{"compound": "HgNaCsO2", "space_group": "I4mm, no. 107", "method": "SevenNet-l3i5+D3(BJ) (machine-learned potential)", "minimum optical phonon frequency ω_min at the Γ point (imaginary modes negative) [1/cm]": -106.9}
{"compound": "WSn2S5Te", "space_group": "P3m1", "method": "rVV10", "mean atomic volume [A^3/atom]": 22.7}
{"compound": "ordered ZnSn0.5Ge0.5N2", "space_group": "I-4, no. 82", "system": "uniaxial strain ∥ [001]: -0.5%", "method": "GGA-PBEsol", "mean atomic volume [A^3/atom]": 12.3}
{"compound": "Ba2AgAuAs2", "space_group": "P-6m2", "method": "r2SCAN meta-GGA", "lattice parameter a [Å]": 4.599, "lattice constant c [Å]": 9.071, "theoretical density [g/cm³]": 7.290, "mean NN distance [Å]": 2.933}
{"compound": "PbSi3Ge8", "space_group": "P1, no. 1", "method": "GGA-PBEsol", "enthalpy of formation [eV/atom]": 0.08}
{"compound": "SnPt2TiCa", "space_group": "I-4m2, no. 119", "method": "vdW-DF3-opt2", "mean atomic volume [A^3/atom]": 20.5}
{"compound": "ordered Al0.25Ga0.75P0.25As0.5Sb0.25", "space_group": "P1, no. 1", "method": "GGA-PBEsol", "mean atomic volume [A^3/atom]": 23.4}
{"compound": "InAlPAs", "space_group": "Pmm2", "system": "-1.5% uniaxial strain along [001]", "method": "GFN1-xTB (tight binding)", "strain energy E_s [meV atom⁻¹]": 0.578, "uniaxial tensile stress (negative in compression) [GPa]": -0.488}
{"compound": "MoAl", "space_group": "Pmma", "method": "PBEsol+DMFT", "largest long-lived d-shell local moment in the paramagnetic state [μB]": 0.097, "instantaneous d-shell moment (maximum over sites) [μB]": 1.745, "quasiparticle mass enhancement": 1.109}
{"compound": "HgBaRbSb", "space_group": "F-43m, no. 216", "method": "PET-MAD-S 1.6+D3(BJ) (machine-learned potential)", "polycrystalline longitudinal sound velocity [km s⁻¹]": 2.710, "transverse wave speed c_T in a polycrystalline solid [km s⁻¹]": 1.554, "θ_D^el [K]": 154.1}
{"compound": "Al5Mo3", "space_group": "Fmm2, no. 42", "method": "MACE-MPA-0 (machine-learned potential)", "enthalpy of formation [eV/atom]": -0.16}
{"compound": "CuRbS", "space_group": "Cmcm, no. 63", "method": "r2SCAN+D4", "remark": "doubtful", "direction-averaged hole mass m_h (harmonic mean) [m₀]": 1.414}
{"compound": "ordered Mg0.4Zn0.6Se0.8Te0.2", "space_group": "R3m, no. 160", "system": "uniaxial strain ∥ [1-100]: -2.4%", "method": "GGA-PBEsol", "strain energy E_s [meV atom⁻¹]": 2.674, "uniaxial tensile stress (negative in compression) [GPa]": -1.415}
{"compound": "BaGe2", "space_group": "P-3m1, no. 164", "method": "HISS", "D(E) averaged from about 0.2 eV below to about 0.2 eV above E_F [states/eV per atom]": 0.067}
{"compound": "MgAl2O4", "space_group": "Cmcm", "system": "+2.25% uniaxial strain along [100]", "method": "HSE06 hybrid DFT", "calculated bandgap energy [eV]": 6.91}
{"compound": "CuLaS2", "space_group": "P3m1, no. 156", "system": "P = 3 GPa", "method": "r2SCAN+D3(BJ)", "remark": "without LO-TO splitting", "highest Γ-point phonon frequency [1/cm]": 350}